| Compound | Space group | Case | Method | Remark | Surface formation energy [J m⁻²] |
|---|---|---|---|---|---|
| tetragonal BeHgS₂ (110) surface | I4̄2d | 3.8 Å film | DFT-r2SCAN | - | 0.33 |
| CaZn2GaSi | I-4m2 | (100) surface, 8.0 Å film | r2SCAN+SOC | - | 0.83 |
| orthorhombic IrGe (110) surface | Pnma | 4.5 Å film | PET-MAD-S 1.6 (machine-learned potential) | - | 1.72 |
| cubic CuGaGe (110) surface | F4̄3m | 8.2 Å film | DFT-r2SCAN | - | 0.79 |
| monoclinic MgMnBi₂S₄Cl₂ (010) surface | C2/m | 7.7 Å film | PET-OMat-S (machine-learned potential) | not the ground state | 0.31 |
| In2Al2PAs3 | P3m1 | (11-20) surface, 6.2 Å film | DFT-PBEsol | - | 0.61 |
| monoclinic Sc₅S₂ (001) surface | C2/c | 9.3 Å film | r2SCAN+D3(BJ)-ATM | doubtful: it includes the strain energy of another functional's geometry | 1.49 |
| Mn3Ga4 | R-3m | (0001) surface, 19.5 Å film | PET-OMat-S (machine-learned potential) | - | 1.14 |
| Sr3Ti2O6 | I4/mmm | (101) surface, 7.6 Å film | DFT-HSE06 | doubtful: it includes the strain energy of another functional's geometry | 0.96 |
| rhombohedral HfTiNi₂Si₂ (112̄0) surface | R3m | 9.9 Å film | GAM | - | 2.31 |
| rhombohedral CaHgBr₂ (112̄0) surface | R3̄m | 10.4 Å film | MS-PBEl | doubtful: it includes the strain energy of another functional's geometry | 0.20 |
| monoclinic Cd₃ZnSe₃Te (010) surface | Cm | 10.7 Å film | r2SCAN+rVV10 | doubtful: it includes the strain energy of another functional's geometry | 0.38 |
| orthorhombic Ag₂SiTe₃ (010) surface | Cmc2₁ | 11.4 Å film | r2SCAN+D3(BJ)+SOC | doubtful: it includes the strain energy of another functional's geometry | 0.31 |
| rhombohedral Cs₃GaF₆ (112̄0) surface | R3̄ | 6.7 Å film | DFT-HSE06 | - | 0.20 |
| Pd3Au | I4/mmm | (100) surface, 9.8 Å film | DFT-PBEsol | - | 1.80 |
| orthorhombic TaW₃ (100) surface | Immm | 9.5 Å film | HISS+SOC | doubtful: it includes the strain energy of another functional's geometry | 4.49 |
| tetragonal BaAgSn (100) surface | P4/nmm | 12.2 Å film | PBEsol+SOC | - | 0.63 |
| orthorhombic BiAlO₃ (100) surface | Pnma | 10.8 Å film | SevenNet-l3i5 (machine-learned potential) | - | 0.86 |
| orthorhombic Mg₂Ir₃Zn₃ (010) surface | Amm2 | 5.9 Å film | r2SCAN+SOC | doubtful: it includes the strain energy of another functional's geometry | 1.65 |
| rhombohedral Y₂SnC (112̄0) surface | R3̄m | 5.4 Å film | DFT-PBEsol | - | 1.41 |
| tetragonal Pt₃Ag₂ (110) surface | I4/mmm | 7.8 Å film | DFT-HSE06 | doubtful: it includes the strain energy of another functional's geometry | 1.42 |
| trigonal Ag₃ZnAl₆ (101̄0) surface | P3̄m1 | 5.1 Å film | DFT-PBEsol | - | 0.86 |
| tetragonal Li₄OBr₂ (100) surface | I4/mmm | 5.8 Å film | DFT-PBEsol | - | 0.42 |
| tetragonal Al₂GeTe (110) surface | I4̄2d | 10.5 Å film | PBEsol+D3 | doubtful: it includes the strain energy of another functional's geometry | 0.78 |
| tetragonal Ba₂HfSe₄ (100) surface | I4/mmm | 5.1 Å film | PET-OMAD-S (machine-learned potential) | - | 0.31 |
| tetragonal CaSc₄Zn₅ (101) surface | P4/mmm | 13.2 Å film | DFT (LDA) | doubtful: it includes the strain energy of another functional's geometry | 1.57 |
| tetragonal PtCu (001) surface | I4₁/amd | 15.2 Å film | PET-OMat-S (machine-learned potential) | - | 1.76 |
| orthorhombic TeSe (001) surface | P2₁2₁2₁ | 11.2 Å film | PET-OMAD-S (machine-learned potential) | - | 0.17 |
| HfNiGe | Pnma | (100) surface, 9.7 Å film | PET-OMat-S (machine-learned potential) | - | 2.09 |
| orthorhombic Ba₂Pt₃ (110) surface | Cmce | 9.7 Å film | AM05 | doubtful: it includes the strain energy of another functional's geometry | 1.14 |
| tetragonal MgSc₂Pt₂ (100) surface | P4/mbm | 7.5 Å film | DFT (LDA) | - | 1.94 |
| hexagonal Ta₂BP (112̄0) surface | P6₃/mmc | 8.3 Å film | PET-OMAD-S (machine-learned potential) | - | 3.11 |